Crystal, Space group, System, Method, Remark, Result
elementary step MoN(PF3)* → MoN* + PF3* on the Mo/N termination of β-Mo2N(001), -, -, harmonic transition-state theory on rev-vdW-DF2, this method missed its lab check on barriers; a ligand is bound by another atom than usual; no saddle was found on the path, decadic logarithm of the forward rate coefficient in s⁻¹ at 200 °C 9.1; decadic logarithm of the forward rate coefficient in s⁻¹ at 300 °C 10.0; decadic logarithm of the forward rate coefficient in s⁻¹ at 400 °C 10.6
"Sr and Sn co-doped wurtzite GaN (16.7% and 16.7% of cation sites, respectively)", -, "stress-free, one quasi-random Ga32Sr8Sn8N48 cell", r²SCAN+rVV10, -, effective coordination number around Ga 3.8; mean bond length around Ga 1.963 Å; effective coordination number around Sr 4.1; mean bond length around Sr 2.416 Å; effective coordination number around Sn 4.0; mean bond length around Sn 2.073 Å
indium gallium zinc oxide (InGaZnO4), -, "recoiling O atom, layered, Ga/Zn-ordered structure, axes b < a < c, bonded to 2 Ga and 2 Zn, 182-atom cell at 0 K, kicked along [-0.03 -1 -0.16], 44° from pointing at a bonded neighbour, on a line that passes 0.7 Å from the Ga atom 3.9 Å ahead, one trajectory after a recoil of 17.2 eV", HSE06 on r²SCAN geometries, "not checked against measurements; may be off, as a trajectory didn't conserve energy well; may depend on the k-points and the cell's size", "highest potential energy of any trajectory frame, referenced to the ideal crystal 13.22 eV"
hexagonal Ru, P63/mmc, "Be diffusion via vacancies, on Ru's site, paired with a vacancy of Ru", PBEsol on r²SCAN geometries, not checked against measurements, "migration energy for three-dimensional diffusion 1.70 eV; maximum saddle-point energy of the dopant-moving jumps, with the lowest dopant–vacancy pair as zero 0.71 eV; binding energy of the solute–vacancy pair (positive values mean binding) 0.19 eV"
tetragonal BaTiO3, P4mm, "Bi_{Ba}, in the growth that favours it most, with chemical potentials relative to the elements of 0 eV for Bi and -4.69 eV for Ba", r²SCAN with HSE06 band edges + a hydrogenic model with r²SCAN's band mass, the perfect host is probably unstable at 0 K; not checked against measurements, "formation energy (charge 0, Fermi level at VBM) 0.81 eV"
monoclinic ZrO2, P21/c, "Ir_{Zr}, charge +3, spin 2, about C1 symmetry, nucleus: O with 1 Ir at 1.92 Å and 2 Zr at 2.15 to 2.16 Å, 1.92 Å from the atom with the most spin", HSE06, -, isotropic hyperfine interaction with the oxygen-17 nucleus -3.21 MHz; ¹⁷O anisotropic HFCC A_aniso (A∥ = A_iso + 2A_aniso) -4.97 MHz; ¹⁷O quadrupole coupling constant -5.07 MHz; quadrupolar asymmetry parameter ηQ 0.10; Voronoi atomic spin population ρ 0.146 electrons; PAW-sphere s spin population of the atom 0.002 electrons
amorphous In-Ga-Zn-O (In:Ga:Zn = 5:1:3), -, "O atom (bonded to 3 In and 1 Zn; 2.75 Å from the defect) (the lower in shift of 2 such) at an O vacancy with one H 2.5 Å away (charge -1; as H on metal; the missing O was bonded to 2 In, 1 Ga and 1 Zn; the metals nearest to the vacant site are In at 1.8 Å, In at 1.9 Å, In at 2.7 Å, In at 3.3 Å and Ga at 3.6 Å)", r2SCAN, "not checked against measurements; a learned potential made the glass; it may ionize in a larger cell; metals trap two of the electrons, and in HSE06 such forms are almost never as stable as charge +1; without the cell's charged background, about 0.2 eV higher per unit of positive charge; with the core hole its sign may differ", "initial-state ΔBE(O 1s) vs. the O mean in the defect-free film 0.18 eV; ΔEB(O 1s, initial state) with respect to the same site in the defect-free cell 0.19 eV"
the product complex of the gas-phase ligand exchange Ti(CH3)F3 + Al(CH3)3 → Ti(CH3)2F2 + Al(CH3)2F, -, singlet, r²SCAN-D4//ωB97X-D3(BJ), not checked against measurements, "H_rel (298 K, separated reactants as zero) -114.7 kJ mol⁻¹"
gas-phase dissociation CoCp(C2Me2)(CO)⁻ (rearranged) → CoCp(C2Me2)⁻ + CO, -, C2Me2: 2-butyne, ωB97M-V//ωB97X-D3(BJ), not checked against measurements; the double hybrid and the other functionals disagree, ΔE of dissociation at 0 K 0.88 eV
a Ge dangling bond (backed by three Ge) near the interface of GeO2 on Ge(001), -, "0.9 Å into the Ge from interface 1, total charge 0, reaction: Ge-H → bare Ge + H on a nearby anion", HISS + transition-state theory with a kT/h prefactor, one path at one site in one model; not checked against measurements, "order of magnitude, log10(k/s⁻¹), of the forward rate with zero-point vibrational energy correction at 125 °C 2.9; order of magnitude, log10(k/s⁻¹), of the forward rate with zero-point vibrational energy correction at 400 °C 7.2"
amorphous In-Ga oxide (In:Ga = 1:5), -, "O atom (bonded to 3 Ga; 3.85 Å from the defect) at interstitial H (charge -1; as a hydroxyl; nearest metals Ga at 2.3 Å, Ga at 2.6 Å, In at 2.7 Å, Ga at 2.8 Å and Ga at 3.1 Å)", HSE06 on r²SCAN geometries, "such values missed their lab check; a learned potential made the glass; metals trap two of the electrons, and in HSE06 such forms are almost never as stable as charge +1", ¹⁷O C_Q 5.00 MHz
hydroxylated (0001) surface of wurtzite ZnO with 5.6 bridging OH groups per nm², -, "surface Zn atom (bonded to 3 O, and to O of the adsorbate; 1.3 Å below the adsorbate-free surface's top heavy atom; one of 2 alike) beside intact adsorbed CO2, coverage 0.92 per nm²", r²SCAN ΔSCF on r²SCAN+rVV10 geometries, the slab has an unscreened polarization field; the slab's own field lowers the top's lines by roughly 0.2 eV against the substrate's; a bond of the surface opens, Zn 2p3/2 CLS relative to the substrate component 0.12 eV; ΔBE_initial(Zn 2p3/2) vs. substrate peak -0.05 eV
amorphous In-Ga-O with In:Ga = 1:1, -, "O atom (bonded to 3 Ga at 1.86 to 1.99 Å), defect-free, quenched sample 8", r²SCAN with semicore states, such values missed their lab check; a learned potential made the glass, ¹⁷O C_Q 5.73 MHz
"aqueous conversion of [Bi(C2O4)2(H2O)3]⁻ (distorted pentagonal bipyramidal, singlet, ligand bound by 4 carboxyl O) to [Bi(C2O4)2(H2O)2]⁻ (pentagonal pyramidal, singlet, ligand bound by 4 carboxyl O)", -, "balanced by liquid water; ligand, in any protonation state: oxalate", LC-ωPBE-D3(BJ)/SMD//B3LYP-D4 with no outer waters, not checked against measurements, ΔG°(25 °C) -8.8 kJ mol⁻¹
tetragonal Ru2Al3 intermetallic, I4/mmm, "Ti diffusion via vacancies, on Ru's site, paired with a vacancy of Ru, rich limits set by the pure elements or spontaneous vacancies, ignoring other compounds", PBEsol on r²SCAN geometries, the same calculation in r2SCAN missed its lab check; a structure wasn't relaxed in its final electronic state; an upper bound; diffusion in real samples may be far faster, "Ea for diffusion, equilibrium cv, Ru-rich 5.51 eV; Ea for diffusion, equilibrium cv, Al-rich 3.84 eV"
gallium arsenide (GaAs), -, "(Ga_{As} + H_{i}) complex, in its lowest form at each charge", DD-r²SCAN, -, "minimum principal component of the elastic dipole tensor, charge state -1, Fermi level at the valence band maximum (positive for expansion) 4.4 eV; second-largest principal value of the elastic dipole tensor Pij at q = -1 with the Fermi level at the valence band edge (positive sign for expansion) 5.5 eV; most positive principal value of the elastic dipole tensor for charge state -1, Fermi level pinned at the VBM (positive for an expansive defect) 5.6 eV"
polar o-HfO2 co-doped on the cation sublattice with Sr (3.12%) and Nb (6.25%), -, "stress-free, one quasi-random Hf29Nb2SrO64 cell", HSE06, not checked against measurements, direction-averaged optical permittivity 4.49
amorphous In-Ga-Zn-O (In:Ga:Zn = 3:1:1), -, "In atom (neighbours O at 2.10, 2.21, 2.23, 2.35 and 2.40 Å; H at 1.81 Å; nearest metal Zn at 2.95 Å; 1.81 Å from the defect) at an O vacancy with one H 2.2 Å away (charge -1; as H on metal; the missing O was bonded to 2 In and 1 Zn; the metals nearest to the vacant site are In at 1.6 Å, Zn at 1.7 Å, In at 2.4 Å, Ga at 3.3 Å and In at 3.5 Å)", r2SCAN, "not checked against measurements; a learned potential made the glass; it may ionize in a larger cell; metals trap two of the electrons, and in HSE06 such forms are almost never as stable as charge +1; without the cell's charged background, about 0.2 eV higher per unit of positive charge; with the core hole its sign may differ", "initial-state ΔBE(In 1s) vs. the In mean in the defect-free film 0.14 eV; ΔEB(In 1s, initial state) with respect to the same site in the defect-free cell -0.14 eV"
breaking of the Si-O bond of Si(OH)3-OH by acid hydrolysis with H3O⁺ as the aqueous etchant, -, "no further explicit waters, etchant at 1 mol/L, associative path", DLPNO-CCSD(T)/CBS//B3LYP-D4 plus ωB97M-V/SMD solvation, this method missed its lab check; with so few waters the barrier may be far off, ΔG‡ at 25 °C (maximum rise in G from the reactants or any prior minimum) 48.2 kJ mol⁻¹; log10 of the per-bond transition state theory rate in s⁻¹ at 25 °C in 1 M etchant 4.4
hexagonal Zr, P63/mmc, "Pd diffusion via vacancies, on Zr's site, paired with a vacancy of Zr", optB86b-vdW on r²SCAN geometries, the same calculation in r2SCAN missed its lab check on differences between solutes, "activation energy for diffusion including vacancy formation, thermal equilibrium vacancies 2.88 eV; Ea for diffusion at constant cv 0.71 eV"
"hydroxylated α-Al2O3(0001), with 15.3 bridging OH per nm²", -, "surface O atom (bonded to 2 Al, and to Co of the adsorbate; accepting an H bond from O; 0.1 Å below the adsorbate-free surface's top heavy atom) beside the adsorbed product of the step O-H* + CoCp2 → O-Co(C5H5)* + CpH, coverage 0.73 per nm²", r²SCAN+rVV10, the program warned about the relaxation's electronic state; the product may have lower forms, shortest O-Al bond distance 1.77 Å; length of the longest oxygen–aluminum bond 1.85 Å; length of the O-Co bond to the adsorbed species 1.90 Å; H···A hydrogen-bond length (accepted from O) 2.13 Å
Si, -, "(Zn_{Si} + Cu_{i}) complex, net spin 2 μB at charge +1 and 1 μB at charge 0", DD-r²SCAN, the spin is unsure; from an extrapolated curve; such values missed their lab check, "reorganization energy in charge state +1, from the optimized geometry of charge state 0 0.08 eV; Huang-Rhys parameter for charge state +1, from the relaxed geometry of charge state 0 4.0"
gas-phase TS for protolytic formation of Al(CH3O)3 from Al(CH3O)2(CH3) and CH3OH with release of CH4, -, singlet path, ωB97X-D3(BJ), -, breaking aluminum–carbon bond distance 2.12 Å; order of the breaking aluminum-carbon bond from Mayer analysis 0.69; breaking hydrogen–oxygen bond distance 1.20 Å; order of the breaking hydrogen-oxygen bond from Mayer analysis 0.45; r(Al–O) for the bond being formed 1.84 Å; Al–O Mayer bond order (forming bond) 0.68
single S atom adsorbed on Pd(111), -, -, PBEsol, -, nearest-neighbour distance to Pd at the preferred adsorption site 2.21 Å; had at the global-minimum site (zero at the clean surface's outermost atom) 1.51 Å; q_Bader at the most stable adsorption site -0.12 e; adatom spin moment magnitude (Hirshfeld) at the preferred adsorption site 0.00 Bohr magnetons; energy cost of moving from the fcc to the hcp hollow 0.082 eV
amorphous Al2O3 film on a monolayer of MoS2, -, O atom (bonded to 2 Al at 1.72 to 1.74 Å with an angle of 119°; 3.1 Å from the defect's centre; 1.6 Å into the amorphous Al2O3 from the interface) at an O dangling bond (backed by two Al) (charge -1; 1.1 Å into the amorphous Al2O3 from the interface) in a stack, HSE06 ΔSCF on HSE06+D3(BJ) geometries, atoms' shifts narrowly missed their lab check; one small model of the interface; includes a wider rearrangement of the stack, O 1s XPS peak shift toward higher binding energy from the average position inside the amorphous Al2O3 before the defect is introduced -2.02 eV
amorphous HfO2 with 6.7 F per nm², -, "N atom (bonded to O of the surface) of reacted NF3 (split into NO (with O from the slab, with no bond to the surface) and 3 × F (on Hf)), coverage 0.84 per nm²", r²SCAN+rVV10, "one small patch, and a learned potential made the glass; the surface is metastable, as it has a lower form; other products may be lower", bond length between adsorbate N and surface O 1.09 Å; height h above the top non-H atom of the adsorbate-free slab -0.2 Å
cubic titanium nitride (TiN), Fm-3m, "dissolved Nb, rich limits set by the pure elements or spontaneous vacancies, ignoring other compounds", r2SCAN, not checked against measurements; this route is in doubt, "Q_int (equilibrium, Ti-rich, from the most stable site) 11.56 eV; Q_int (equilibrium, N-rich, from the most stable site) 13.78 eV"
substitutional Ga on the Ru site in amorphous Ru72B28, -, mean over sites, r2SCAN, not checked against measurements; a learned potential made the glass; some hops end in hardly any well; only 2 sites gave a value; sites were chosen for an easy hop of the host's atom, activation barrier for a jump into an adjacent vacant Ru site 0.56 eV
amorphous Ga-Zn-O with Ga:Zn = 1:1, -, "O atom (bonded to 1 Ga and 3 Zn; 3.08 Å from the defect) at interstitial H (charge -1; as a hydroxyl; nearest metals Ga at 2.3 Å, Zn at 2.4 Å, Zn at 2.6 Å, Zn at 2.7 Å and Zn at 2.9 Å)", HSE06 on r²SCAN geometries, "such values missed their lab check; a learned potential made the glass; metals trap two of the electrons; the sign means little, as η is near 1", ¹⁷O C_Q 1.73 MHz
OH-terminated α-cristobalite SiO2(101) with 4.9 single Si-OH groups per nm², -, "band of the bend of CH bonded to two C and Ru (mixed with the C-C stretch of CH bonded to two C and Ru; the 4th highest in wavenumber of 6 such; 2 modes per cell) at the reacting site before the step O-Ru(C5H5)(CO)2* + H2O → O-Ru(OH)(CO)2* + CpH (earlier: RuCpEt(CO)2 binds at O-H and loses Et as C2H6), 1.6 nm² cell", PBEsol, such values missed their lab check in r2SCAN+rVV10, mean harmonic wavenumber weighted by IR intensity 998 cm-1
a single V adatom on Al(111), -, -, transition-state theory on PBEsol with r²SCAN+rVV10's prefactor, the same calculation in r2SCAN+rVV10 missed its lab check on barriers, "rate constant k_hop(25 °C) per path, easiest direction 3.5e+10 s⁻¹; rate constant k_hop(100 °C) per path, easiest direction 8.2e+10 s⁻¹"
"freestanding (011)-oriented Hf0.5Zr0.5O2 thin film 6 cation layers thick, cut from the ferroelectric orthorhombic Pca2_1 phase", -, "polar axis c, Hf and Zr in alternate planes, with 1 × (F⁻ added on the positive face and O replaced by F on the negative face) per 37 Å² cell", HSE06 on r²SCAN+rVV10 geometries, not checked against measurements; the bare film is only metastable, "energy change relative to the clean slab per surface charge pair added, with HF uptake and H2O release (negative if favourable) -4.004 eV; ionisation potential shift relative to the clean slab (measured from the bulk valence band maximum, averaged over the two faces) 0.73 eV"